TiPo (11-20) (space group #194), 3.7 Å thick layer / DFT-PBEsol / electronic DOS in a window of about ±0.4 eV centered on the Fermi energy 2.136 states/eV per atom